Simulation summary

Q: What does r2SCAN+rVV10 give for the reaction O-[C3H9Si]* + Mo(NMe2)4 → O-Mo(NMe2)3* + [C3H9Si]NMe2 (Mo(NMe2)4 = tetrakis(dimethylamido)molybdenum) at a full inhibitor layer of (dimethylamino)trimethylsilane (bound by SiMe3(NMe2) + H* → SiC3H9* + C2H7N; 2.8 per nm²) on amorphous SiO2 with 4.1 OH per nm² (1.45 nm² cell) (remark: not checked against measurements; one patch of a glass that a learned potential made; the slab has a lower form)?
A: The transition-state energy (relative to the separated reactants) is 2.23 eV, the activation barrier (from the adsorbed state) is 2.73 eV and the reaction energy (from the separated reactants to the separated products) is 0.10 eV.